amorphous In-Zn-O with In:Zn = 1:1, O atom (bonded to 4 In; 3.10 Å from the defect) at an O vacancy (charge +2; the missing O was bonded to 2 In and 1 Zn; nearest metals In at 2.0 Å, In at 2.1 Å, Zn at 2.8 Å, Zn at 3.3 Å and Zn at 3.5 Å) / r²SCAN (remark: such values missed their lab check; a learned potential made the glass) / ¹⁷O quadrupolar coupling constant C_Q -0.92 MHz / η_Q 0.07
low-density a-InGaZnO4 (ρ = 5.53 g/cm³), O atom (of a hydroxyl; neighbours Ga at 1.92 Å (which has 4 O), Ga at 1.92 Å (4 O); H at 0.983 Å; 0.98 Å from the defect) at interstitial H (charge -1; as a hydroxyl; nearest metals Ga at 2.3 Å, Ga at 2.4 Å, Ga at 3.0 Å, Ga at 3.0 Å and Ga at 3.1 Å) / r²SCAN (remark: not checked against measurements; a learned potential made the glass; metals trap two of the electrons, and in HSE06 such forms are almost never as stable as charge +1; includes a lasting rearrangement of the glass; without the cell's charged background, about 0.2 eV higher per unit of positive charge; with the core hole its sign may differ) / initial-state O 1s binding energy relative to the average for oxygen in the defect-free film 1.28 eV / initial-state O 1s core-level binding energy shift relative to the same atom in the defect-free structure 1.70 eV
amorphous HfO2 surface with an OH density of 6.7 nm⁻², reaction O-H* + benzaldehyde → O-(benzaldehyde·H)*, A = 1.19 nm² per cell / r2SCAN+rVV10 (remark: this method missed its lab check on barriers; one patch of a glass that a learned potential made) / reaction barrier from the adsorbed state 1.05 eV / transition-state energy relative to the separated reactants -0.36 eV
isolated system of one neutral arsenic atom and one neutral platinum atom, lowest state found, referenced to the free atoms / scalar-relativistic PBE0 (remark: not checked against measurements; lacks spin-orbit coupling, which matters here) / potential energy of interaction with the atoms 1.1 Å apart 126.3 eV / potential energy of interaction with the atoms 1.2 Å apart 77.48 eV / potential energy of interaction with the atoms 1.3 Å apart 46.72 eV / potential energy of interaction with the atoms 1.4 Å apart 27.35 eV / potential energy of interaction with the atoms 1.5 Å apart 15.08 eV / potential energy of interaction with the atoms 1.6 Å apart 7.331 eV